According to DFT-HSE06, the (10-2) BiSbTe$_3$ surface [P2$_1$/m, monoclinic] (outermost layer Te, subsurface BiTe, Sb and Te, from the bulk band edges) has an ionisation energy of 5.3 eV.